According to DFT-PBEsol, Pb3SeTe2 (Pmmn) (remark: doubtful) has a CBM effective mass of 0.13 m0.
According to r2SCAN+D3(BJ), monoclinic Sb3ScSe4Te2 (Cm) has a CBM effective mass of 0.32 m0.